compound  case  method  remark  desorption energy of the gaseous product [eV]
bare amorphous HfO2 surface  reaction Ru(dmbd)(CO)3 → Ru(dmbd)(CO)2* + CO (Ru(dmbd)(CO)3 = tricarbonyl(2,3-dimethylbutadiene)ruthenium), 1.19 nm² of surface per supercell  r²SCAN+rVV10  one patch of a glass that a learned potential made  0.08